Computed values

When the reaction O-H* + InMe3 → O-InMe2* + CH4 (InMe3 = trimethylindium) at a full inhibitor layer of (dimethylamino)trimethylsilane (bound by SiMe3(NMe2) + H* → SiC3H9* + C2H7N; 2.5 per nm²) on OH-terminated amorphous HfO₂ (6.7 OH nm⁻²) (1.19 nm² cell) is calculated with optB88-vdW//r2SCAN+rVV10 (remark: not checked against measurements; one patch of a glass that a learned potential made), the transition-state level, with the zero of energy at the separated reactants is -0.16 eV, the activation barrier relative to the adsorbed state is 0.49 eV, the ΔETS = ETS(with inhibitor) − ETS(without inhibitor), best site on each surface is 0.58 eV, the energy change of reaction from isolated reactants to adsorbed products is -1.10 eV and the ΔE, separated reactants → separated products is -1.81 eV.

We ran rev-vdW-DF2//r2SCAN+rVV10 on the reaction [C4H9S]* + Ru(acac)2(CO)2 → [C4H9S]Ru(acac)2(CO)* + CO (Ru(acac)2(CO)2 = bis(acetylacetonato)dicarbonylruthenium) at a full inhibitor layer of butanethiol (bound by BuSH → C4H9S* + ½ H2; 5.6 per nm²), less one molecule per cell, on clean TiN(100) (1.78 nm² cell) (remark: not checked against measurements; a higher saddle may lie on the way; a structure isn't fully relaxed; from a constrained structure, not a true saddle; the products lie above the transition state; the reference layer relaxed to a lower form) and found that its transition-state level, with the zero of energy at the separated reactants is 3.05 eV.

We ran HSE06-D3(BJ)//r2SCAN+rVV10 on the reaction Ru(tmm)(CO)3 → Ru(tmm)(CO)2* + CO (Ru(tmm)(CO)3 = tricarbonyl(trimethylenemethane)ruthenium) at a full inhibitor layer of pyridine (bound by pyridine → C5H4N* + H*; 2.0 per nm²), less one molecule per cell, on native oxide of molybdenum, modeled as amorphous MoO₃ with 4.1 OH per nm² (1.46 nm² cell) (remark: not checked against measurements; one patch of a glass that a learned potential made) and found that its energy change of reaction from isolated reactants to adsorbed products is 0.64 eV and its ΔE, separated reactants → separated products is 0.84 eV.

When the reaction SiC4H10* + SiC4H9* + H* → Si2C4H11* + C4H9* at a full inhibitor layer of butylsilane (bound by SiH3(nBu) → SiC4H10* + H2; 6.3 per nm²) on Ru (0001), bare (1.57 nm² cell) is calculated with r2SCAN+rVV10, the atoms-in-molecules (AIM) charge of the reacting Ru atom at the transition state is 0.17 e, the atoms-in-molecules (AIM) charge of the reacting Si atom at the transition state is 0.79 e and the atoms-in-molecules (AIM) charge of the reacting C atom at the transition state is -0.32 e.

We ran transition-state theory on optB88-vdW//r2SCAN+rVV10 on the reaction Hf(NMe2)4 → Hf(NMe2)3* + NMe2* (Hf(NMe2)4 = tetrakis(dimethylamido)hafnium) at a full inhibitor layer of ethanol (bound by EtOH → C2H5O* + H*; 5.1 per nm²), less one molecule per cell, on clean C54-TiSi₂(001) (1.57 nm² cell, gas at 10 Pa) (remark: not checked against measurements; a lower path may exist; from a constrained structure, not a true saddle; the slab has a lower form; with estimated vibrations) and found that its decadic logarithm of the rate coefficient in s⁻¹ for reaction out of the adsorbed state at 250 °C is -5.5.

When the reaction Ru(tmm)(CO)3 → Ru(tmm)(CO)2* + CO* (and then CO leaves to the gas; Ru(tmm)(CO)3 = tricarbonyl(trimethylenemethane)ruthenium) on Cu(100) with 0.5 ML Cl in fourfold hollows, c(2×2) (1.01 nm² cell, gas at 10 Pa) is calculated with transition-state theory on rev-vdW-DF2//r2SCAN+rVV10 (remark: not checked against measurements), the kB T² d ln k_des/dT for the gaseous product at 250 °C is 0.61 eV and the log10 k_des (k_des in s⁻¹) for the gaseous product at 250 °C is 9.9.

We ran optB88-vdW//r2SCAN+rVV10 on bis(ethylcyclopentadienyl)ruthenium adsorbed on a full inhibitor layer of (dimethylamino)trimethylsilane (bound by SiMe3(NMe2) → SiC3H9* + C2H6N*; 1.1 per nm²) on Mo(110)-(2×1)-O (0.5 ML, threefold hollow sites) (1.82 nm² cell) (remark: not checked against measurements) and found that its non-dissociative adsorption energy (negative if bound) is -1.09 eV.

When the reaction Ru(PhEt)* + H2 → Ru(PhEt)(H2) (which leaves the surface, with the co-reactant's H-H bond parted) on amorphous Si3N4 with 4.3 NH2 and 4.3 NH per nm², carrying the product of Ru(PhEt)(Et-chd) → Ru(PhEt)* + Et-chd (1.16 nm² cell) is calculated with rev-vdW-DF2//r2SCAN+rVV10 (remark: not checked against measurements; its edge-sharing tetrahedra may be unusually reactive; one patch of a glass that a learned potential made; the precursor's own reaction is doubtful; the reference surface relaxed to a lower form; the slab has a lower form; the surface rearranged as it relaxed), the energy change of reaction from isolated reactants to adsorbed products is -0.31 eV.

We ran transition-state theory on rev-vdW-DF2//r2SCAN+rVV10 on the reaction O-H* + Ru(EtCp)2 → O-Ru(EtCp)* + EtCpH (Ru(EtCp)2 = bis(ethylcyclopentadienyl)ruthenium) at a full inhibitor layer of octylphosphonic acid (bound by OctPO3H2 + OH* → PC8H18O3* + H2O; 4.1 per nm²), less one molecule per cell, on OH-terminated amorphous SiO₂ (4.1 OH nm⁻²) (1.45 nm² cell, gas at 10 Pa) (remark: not checked against measurements; from a constrained structure, not a true saddle; one patch of a glass that a learned potential made; the reference layer relaxed to a lower form; the separated products may be too high; the slab has a lower form; with estimated vibrations) and found that its base-10 logarithm of the per-site net rate in s⁻¹ at 150 °C, assuming no competing reactions is -37.4, its base-10 logarithm of the per-site net rate in s⁻¹ at 250 °C, assuming no competing reactions is -30.9 and its base-10 logarithm of the per-site net rate in s⁻¹ at 350 °C, assuming no competing reactions is -26.4.

We ran transition-state theory on rev-vdW-DF2//r2SCAN+rVV10 on the reaction Hf(NMe2)4 → C8H23HfN4* + H* (by C-H scission; Hf(NMe2)4 = tetrakis(dimethylamido)hafnium) at a full inhibitor layer of butanethiol (bound by BuSH → C4H9S* + ½ H2; 6.1 per nm²) on bare W(110) (1.48 nm² cell, gas at 10 Pa) (remark: not checked against measurements; from a constrained structure, not a true saddle; with estimated vibrations) and found that its kB T² d ln k/dT for the reaction from the adsorbed state at 250 °C is 7.24 eV, its decadic logarithm of the rate coefficient in s⁻¹ for reaction out of the adsorbed state at 250 °C is -61.2 and its log10 of the reactive sticking coefficient at 250 °C is -77.4.

We ran optB88-vdW//r2SCAN+rVV10 on the reaction Ru(PhEt)(Et-chd) → Ru(PhEt)* + Et-chd (Ru(PhEt)(Et-chd) = (1-ethyl-1,4-cyclohexadiene)(ethylbenzene)ruthenium) on bare amorphous Al2O3 (1.11 nm² cell) (remark: not checked against measurements; one patch of a glass that a learned potential made) and found that its energy change of reaction from isolated reactants to adsorbed products is -1.00 eV, its ΔE, separated reactants → separated products is 0.17 eV and its byproduct desorption energy, E_des is 1.17 eV.

We ran rev-vdW-DF2//r2SCAN+rVV10 on the reaction Mo(CO)6 → Mo(CO)5* + CO on rutile SnO₂(110) bearing 4.7 on-top (terminal) OH and 4.7 bridging OH per square nanometre (1.29 nm² cell) (remark: r2SCAN+rVV10 missed its lab check on barriers; sensitive to the slab's thickness) and found that its activation barrier relative to the adsorbed state is 1.23 eV and its transition-state level, with the zero of energy at the separated reactants is 0.91 eV.